DFT results

Hf4PdAu in P4/mmm / DFT-r2SCAN / mean atoms-in-molecules (AIM) charge on Pd: -1.53 e / mean atoms-in-molecules (AIM) charge on Au: -1.50 e